Calculations on monoclinic InAl2N3 (space group No. 8) with PBEsol yield a hole effective mass (harmonic mean over directions) of 0.559 m_e.